Calculated properties

r²SCAN on r²SCAN+rVV10 geometries predicts that the reaction Si-O + HBr → Si-Br + H-O of one molecule with one Si-O bond in amorphous-phase Si₂N₂O (typical-bond average, N = 3) (remark: barely checked against measurements; a learned potential made the glass; probably about 0.2 eV too low, to judge by coupled cluster on molecules; many such bonds gave no path; at some sites the attacked bond doesn't fully break) has a transition-state energy (relative to the free gas and the empty glass) of 3.99 eV and an activation barrier (from the molecule's lowest state beside the bond) of 1.42 eV. PBEsol predicts that magnesium-doped ZnO, hexagonal BN-like polymorph with planarity enforced, 16.7% cation-site doping (in-plane cell vectors of the wurtzite phase's (0001) plane scaled by +3% biaxial strain, one special quasi-random Zn₄₀Mg₈O₄₈ cell) (remark: not checked against measurements) has a lattice constant a of 3.333 Å and a lattice constant c of 4.598 Å. HSE06 (relaxed in HSE06) gives interstitial H in amorphous In-Ga-Zn oxide (In:Ga:Zn = 10:1:1) (177-atom sample no. 1, Fermi level at the conduction band minimum, against ½H2) (remark: a learned potential made the glass; not checked against measurements; includes a lasting rearrangement of the glass) a formation energy at the most stable site (charge -1, as a hydroxyl beside two trapped electrons) of 0.30 eV. PBE0-D3(BJ)//ωB97X-D3(BJ) gives GeF₂Cl⁺ formation from gas-phase GeHF₂Cl (e⁻ + GeHF₂Cl → GeF₂Cl⁺ + H + 2e⁻) (remark: not checked against measurements) a thermochemical threshold energy at 0 K of 12.81 eV. HSE06-D3(BJ)//r²SCAN+rVV10 predicts that the reaction AsH3(g) + Cl* → AsH2* + HCl(g) (exchange with a surface group; the two bonds swap partners) at a surface Si atom on Cl-covered Si(110) (1.25 nm² cell) (remark: includes the strain of a crowded layer; its k-points omit Γ, so the gap may be too wide) has a calculated gap of the thin slab with its surface states (before the step) of 2.50 eV, a highest occupied level of the slab (before the step, relative to vacuum) of -6.74 eV, a lowest unoccupied level of the slab (before the step, relative to vacuum) of -4.24 eV and a calculated gap of the thin slab with its surface states (at the transition state) of 2.43 eV. HSE06 on r²SCAN geometries gives an O atom (bonded to 1 Ga and 2 Zn; 2.81 Å from the defect) at interstitial H (charge -1; as H on metal; nearest metals Zn at 1.6 Å, Zn at 1.8 Å, Zn at 3.3 Å, Ga at 3.4 Å and Ga at 3.7 Å) in low-density amorphous InGaZnO₄ (5.24 g/cm³) (remark: such values missed their lab check; a learned potential made the glass; usually not the lowest form at this charge; the sign means little, as η is near 1) a quadrupole coupling C_Q of ¹⁷O of 4.44 MHz. transition-state theory on rev-vdW-DF2//r²SCAN+rVV10 gives the reaction [C4H10O3P]H* + Ru(EtCp)2 → [C4H10O3P]Ru(EtCp)* + EtCpH (Ru(EtCp)2 = bis(ethylcyclopentadienyl)ruthenium) at a full inhibitor layer of butylphosphonic acid (bound by BuPO3H2 + OH* → PC4H10O3* + H2O; 4.5 per nm²), less one molecule per cell, on hydroxylated monoclinic ZrO₂(1̄11) with 4.5 bridging OH nm⁻² (supercell area 1.33 nm², p_gas = 10 Pa) (remark: not checked against measurements; from a constrained structure, not a true saddle; the reference layer relaxed to a lower form; with estimated vibrations) a log10 of the net rate per site in s⁻¹, ignoring competing reactions (150 °C) of -25.9, a log10 of the net rate per site in s⁻¹, ignoring competing reactions (250 °C) of -21.3 and a log10 of the net rate per site in s⁻¹, ignoring competing reactions (350 °C) of -18.2. rev-vdW-DF2 gives an ordered monolayer of the carboxylic acid C7H6O2 (R-COOH → RCOO* + ½ H2, R = phenyl) on unmodified cobalt (0001) (coverage 3.17 molecules nm⁻², 1 per surface cell) (remark: this kind of calculation missed its lab check) a monolayer thickness (from the uncoated surface's top atom to the molecules', not counting H) of 6.9 Å. transition-state theory on ωB97M(2)//PBE0-D3(BJ) with Lindemann falloff predicts that the gas-phase reaction SiCl3CH3 → SiCl2CH2 + HCl (remark: the same calculation in ωB97M-V missed its lab check on main-group rates) has a log10 of the rate constant in s⁻¹ (300 °C, in 100 Pa of N2) of -18.1. rev-vdW-DF2 predicts that the V_W vacancy in freestanding 1L-WS₂ (2H phase) at biaxial strain ε = +4% (tensile) has a most stable charge with Fermi level in mid gap of 0.00 e. HSE06 on r²SCAN geometries gives an O atom (bonded to 1 In, 1 Ga and 1 Zn; 3.09 Å from the defect) at an O vacancy (charge 0; the missing O was bonded to 1 In, 2 Ga and 1 Zn; nearest metals Ga at 1.6 Å, In at 1.7 Å, Ga at 2.1 Å, Zn at 2.5 Å and Zn at 3.6 Å) in amorphous multicomponent oxide with In, Ga and Zn cations in a mole ratio of 1:2:1 (remark: such values missed their lab check; a learned potential made the glass) a quadrupole coupling C_Q of ¹⁷O of 4.62 MHz. TASK on r²SCAN+rVV10 geometries gives a w-AlN(0001) capacitor with SrO-terminated SrMoO₃(001) electrodes under short-circuit boundary conditions (8 cation planes thick, cubic perovskite SrMoO3 strained to fit the film, single domain) (remark: not checked against measurements; an electrode reconstructed; an interface reacted; sensitive to spin) an out-of-plane electric field in the film (negative if it opposes the polarization) of -22.8 MV/cm. rev-vdW-DF2 predicts that TaH(CH₃)₃Cl adsorbed on the (110) facet of Al₃Ta with Al as the terminating layer has a shortest bond from adsorbate Ta to surface Ta of 2.74 Å, a shortest bond from adsorbate Ta to surface Al of 2.85 Å, a shortest bond from adsorbate C to surface Al of 2.11 Å, a shortest bond from adsorbate Cl to surface Al of 2.44 Å, a shortest bond from adsorbate H to surface Al of 1.72 Å and a longest Ta-C bond length within the adsorbate of 2.54 Å. r²SCAN+rVV10 predicts that the 180° domain wall on (21-30) in wurtzite MgTe (an IDB* with a kink every 2½ cells, whose step moves those kinks, at -3% biaxial strain across the polar axis) (remark: not checked against measurements; small changes of the gap are unreliable) has a calculated band gap (of a single domain, on the supercell's k-mesh) of 3.09 eV, a calculated band gap (with the walls, on the supercell's k-mesh) of 3.13 eV, a valence band edge relative to a single domain's of 0.00 eV and a conduction band edge relative to a single domain's of 0.04 eV. r2SCAN predicts that V_Hf in zircon-type hafnium(IV) silicate (spin-polarized, total moment 0 μB at charge state 0 and 1 μB at charge state -1) (remark: one charge is never the lowest (negative U); the carrier changes its orbital on the way; one vibration describes it poorly; from an extrapolated curve; such barriers missed their lab check, and real ones can be far lower) has a classical capture barrier from the configuration-coordinate curves (hole capture at charge -1) of 0.10 eV. LC-ωPBE-D3(BJ)/SMD//B3LYP-D4 predicts that the reaction in which H₂O₂ in water oxidizes the silicon–germanium bond of the SiGe model cluster SiH(SiH₃)₂-GeH₃ (with 3 extra water molecules treated explicitly, 1 mol L⁻¹ etchant, oxidation via a multistep mechanism) (remark: this method missed its lab check) has a Gibbs energy of the reactant complex relative to the separated reactants (25 °C) of 31.6 kJ/mol, a Gibbs energy of the intermediate relative to the separated reactants (adduct, 25 °C) of 114.5 kJ/mol, a Gibbs energy of the second transition state relative to the separated reactants (Ge-O forms, Si-Ge breaks, O-O breaks and 2 H transfers, 25 °C) of 155.3 kJ/mol and a Gibbs energy of the product complex relative to the separated reactants (25 °C) of -374.8 kJ/mol.